Computed values

trigonal ordered Sc$_{0.5}$Ga$_{0.5}$N in P3m1, No. 156, -2% biaxial strain in the (0001) plane | DFT (PBEsol) | bulk elastic modulus 173 GPa
cubic Ge$_5$C$_3$ in P$\bar{4}$3m, No. 215 | GFN1-xTB (tight binding) | bulk elastic modulus 121 GPa
tetragonal Ta$_2$PtAl$_5$ in P4/mmm, No. 123 | PET-OMAD-S (machine-learned potential) | bulk elastic modulus 145 GPa
trigonal GaB$_2$N$_2$P in P3m1, No. 156 | MACE-MPA-0 (machine-learned potential) | bulk elastic modulus 183 GPa
cubic ordered Rb$_{0.25}$Na$_{0.75}$Br in Pm$\bar{3}$m, No. 221 | PET-OMAD-S (machine-learned potential) | bulk elastic modulus 19 GPa
half-Heusler MgNiBi | DFT (PBEsol) | bulk elastic modulus 76 GPa
WNbCSi in Pmm2 | DFT (PBEsol) | bulk elastic modulus 239 GPa
Hf2CN in P4/mmm | DFT (PBEsol) | bulk elastic modulus 274 GPa
tetragonal Mg$_2$ZnO$_3$ in I4/mmm, No. 139, +1.5% biaxial strain in the (001) plane | DFT (PBEsol) | bulk elastic modulus 154 GPa
tetragonal ordered ZnS$_{0.5}$Te$_{0.5}$ in P$\bar{4}$m2, No. 115 | PET-OMAD-S (machine-learned potential) | bulk elastic modulus 60 GPa
ZnO, +2% biaxial strain in the (0001) plane | DFT (PBEsol) | bulk elastic modulus 134 GPa [experimental value: unstrained ZnO (P63mc): bulk modulus 144.7 GPa (optical interferometry)]
NiAs-type VP | PET-OMAD-S (machine-learned potential) | bulk elastic modulus 169 GPa
hexagonal BaAlSi in P$\bar{6}$m2, No. 187, on the lattice of BaAlGe | DFT (PBEsol) | bulk elastic modulus 47 GPa
TaNb2C3 in P-3m1 | r2SCAN meta-GGA | bulk elastic modulus 320 GPa
In2AlN3 in P-3m1 | DFT (PBEsol) | bulk elastic modulus 202 GPa
rocksalt ScSe in Fm$\bar{3}$m, No. 225 | AM05 | bulk elastic modulus 90 GPa